| Formula | Space group | System | Method | Remark | Number of vacant Si sites left | Number of atoms left out of place (interstitial, shifted or on another element's site) | Number of atoms that took a like atom's site | Final distance of the struck atom from its site [Å] |
|---|---|---|---|---|---|---|---|---|
| silicon | #227 | Si recoil, PKA bonded to 4 Si, 144-atom supercell, T = 0 K, recoil about 3° off [111] and 3° from the direction to a bonded neighbor, impact parameter 0.1 Å with the Si atom 2.4 Å ahead, single trajectory at a PKA energy of 13.1 eV | r2SCAN molecular dynamics | from the last frame, without relaxing | 1 | 1 | 0.00 | 0.2 |